Simulation summary

EuZnSn (Pnma) / r2SCAN meta-GGA / formation energy: -0.6 eV per atom
LiMo3N2S4 (Cm) / r2SCAN+rVV10 / formation energy: -0.8 eV per atom